1. La5Sn2Bi2 (Cmce): r2SCAN+rVV10 electrons per atom (filled shells, Sn 5p) 2.9, band centre from the Fermi level (filled shells, Sn 5p) -1.80 eV, electrons per atom (filled shells, Bi 6s) 1.6, band centre from the Fermi level (filled shells, Bi 6s) -10.82 eV, electrons per atom (filled shells, Bi 6p) 3.7, band centre from the Fermi level (filled shells, Bi 6p) -2.36 eV
2. Nb-Fe-Ni compound NbFeNi14 (P4/mmm): r²SCAN electrons per atom (filled shells, Nb 4d) 4.5, band centre from the Fermi level (filled shells, Nb 4d) -3.62 eV, electrons per atom (filled shells, Fe 3d) 6.5, band centre from the Fermi level (filled shells, Fe 3d) -3.76 eV, electrons per atom (filled shells, Ni 3d) 8.8, band centre from the Fermi level (filled shells, Ni 3d) -2.27 eV